First-principles data

formula  space group  case  method  remark  result
SrHgPb  P63mc  r2SCAN structure  LAK + Boltzmann transport with a constant mean free path  not checked against measurements  transverse orbital magnetoresistance Δρ/ρ (averaged over three axes, with field times mean free path at 100 T nm) 6.7 %; transverse orbital magnetoresistance Δρ/ρ (averaged over three axes, with field times mean free path at 1000 T nm) 170 %; longitudinal orbital magnetoresistance Δρ/ρ (averaged over three axes, with field times mean free path at 100 T nm) 1.9 %; longitudinal orbital magnetoresistance Δρ/ρ (averaged over three axes, with field times mean free path at 1000 T nm) 21 %
clean molybdenum (110) surface  -  MoCl5 adsorbed on a full inhibitor layer of methanethiol (bound by MeSH → CH3S* + ½ H2; 7.8 per nm²), slab cell with a surface area of 1.54 nm²  r²SCAN+rVV10  not checked against measurements; the adsorbed precursor is ionized, so this holds only at about one per cell  molecular adsorption energy (negative if bound) -2.62 eV
HfO2  Pca21  vacancy of O, charge +1, spin 1/2, on the O site with 3 Hf at a mean 2.10 Å, about C1 symmetry, nucleus: O with 4 Hf at 2.09 to 2.34 Å, 4.49 Å from the atom with the most spin  DD-PBE0 on HSE06 geometries  the electron may be partly the host's own; the sign means little, as η is near 1  quadrupole coupling eQVzz/h of ¹⁷O 0.96 MHz
the reaction Ti(NH2)CpCl3* → Ti(NH2)CpCl2* + Cl* on N/Ti-terminated TiN(100)  -  -  harmonic transition-state theory on optB88-vdW//rev-vdW-DF2  the same calculation in rev-vdW-DF2 missed its lab check on barriers  log10 of the forward rate constant in s⁻¹ (200 °C) 5.5; log10 of the forward rate constant in s⁻¹ (300 °C) 6.9; log10 of the forward rate constant in s⁻¹ (400 °C) 7.9; log10 of the backward rate constant in s⁻¹ (300 °C, per site at unit coverages) 6.4
SrRuO$_{3}$/t-BaTiO$_{3}$ (P4mm)/SrRuO$_{3}$ (001) junction with SrO-terminated electrodes at zero bias (short circuit)  -  17 cation planes thick, ending in TiO2, cubic perovskite SrRuO3 strained to fit the film, abrupt single-domain model, with Al in place of all the outermost cations at its top interface, polarized toward the top interface, reached by spontaneous reversal from the opposite polarity  RPBE on r²SCAN+rVV10 geometries  the same calculation in HSE06 missed its lab check; sensitive to spin  electron barrier (interface that the polarization points away from) 1.11 eV; electron barrier (interface that the polarization points toward) 1.05 eV; hole barrier (interface that the polarization points away from) 0.80 eV; hole barrier (interface that the polarization points toward) 0.86 eV
amorphous Si4O5N2  -  one N2 molecule, at one cell's bottleneck, in a ring of 7 Si, 3 N and 4 O atoms, centred 2.18 Å from the nearest atom of the undisturbed glass, closest contact N to O 2.36 Å  PBE0-D3(BJ) on r²SCAN+rVV10 geometries  not checked against measurements; a learned potential made the glass  barrier to permeation (highest point of the easiest path through the glass, relative to the free gas) 2.29 eV; barrier to diffusion (highest point of the easiest path through the glass, relative to the lowest site) 2.36 eV
C at the Cu Σ3 (112)[1-10] symmetric tilt GB (fcc)  -  areal solute density 1/0.63 nm⁻²  DFT (r2SCAN)  this method missed its lab check  segregation energy from an interstitial site in bulk Cu (negative if bound) (most stable site) -0.57 eV
bare NiSi(010), in the setting Pnma, whose b is the shortest axis  -  Cl atom (in Cl2Ga; bonded to Ga, and to Ni of the surface) of reacted GaCl3 (split into Cl2Ga (on Ni and Si) and Cl (on Si)), coverage 0.89 per nm²  r²SCAN+rVV10  the thin slab distorts; the surface is metastable, as it has a lower form; other products may be lower  bond length Cl-Ga 2.36 Å; bond length Cl-Ni (to the surface) 2.32 Å; height above the adsorbate-free surface's top heavy atom 2.2 Å
wurtzite GaN  -  N vacancy defect neighboring the H interstitial, total magnetic moment 0 μB for q = +2 and 1 μB for q = +1  DFT (r2SCAN)  one charge is never the lowest (negative U); one vibration describes it poorly; such barriers missed their lab check, and real ones can be far lower  classical capture barrier from the configuration-coordinate curves (hole capture at charge +1) 0.19 eV
cubic CoSi  P2$_{1}$3  freestanding 0.66-nm-thick (100)-oriented thin film, 12 atomic layers, Co/Si termination on both surfaces, each cut 0.87 Å above the next Co/Si layer, ordered F adlayer on the top surface at 5.2 atoms/nm², T = 300 K, transport along the higher-conductance in-plane <100> direction  RPBE on rescaled r²SCAN geometries  not checked against measurements; functionals differ widely on its moments  ballistic conductance per width (Fermi level shifted by -0.2 eV) 3.04 G₀/nm; ballistic conductance per width (Fermi level shifted by -0.1 eV) 2.42 G₀/nm; ballistic conductance per width (Fermi level shifted by +0.1 eV) 2.94 G₀/nm; ballistic conductance per width (Fermi level shifted by +0.2 eV) 3.48 G₀/nm
gas-phase reaction TaCl4(OMe) → TaHCl4 + HCHO  -  -  ωB97M(2)//PBE0-D3(BJ)  not checked against measurements; the saddle lies below the separated products  activation enthalpy at 298 K (one step) 217.1 kJ/mol
Cu adatom on pseudomorphic 2 ML Ni/Co(0001)  -  -  r²SCAN+rVV10  not checked against measurements; the added element's arrangement is assumed  hopping diffusion barrier in the easiest direction 0.084 eV